DFT-PBEsol run on Föppl-structure lithium peroxide, substitutional Co impurity at the Li site (site 1 of 2), 1 out of 36 finished: total spin magnetic moment of the cell = 2 μ_B, largest atomic spin magnetic moment = 1.718 μ_B